Crystal  Symmetry  System  Functional  Remark  Formation enthalpy [eV]
Al₂S₃  I4₁md  neutral Al antisite on the S site (2-fold site), 40-site supercell, μ_S at the S-rich limit  DFT (PBEsol)  -  6.95
Ni₄La₂P₃  I4̄m2  neutral La vacancy, 36-atom simulation cell, with respect to the elemental phases  DFT (PBEsol)  -  4.80
SnIn₅Sb₃Te  P1  neutral Sb antisite on the In site (site 4 of 5), 30-atom simulation cell, with respect to the elemental phases  optPBE-vdW  doubtful: it includes the strain energy of another functional's geometry  1.04
Sn₂CoZr₆  P6̄2m  neutral Co antisite on the Sn site, 27-atom simulation cell, with respect to the elemental phases  hybrid DFT (HSE06)  doubtful: it includes the strain energy of another functional's geometry  2.74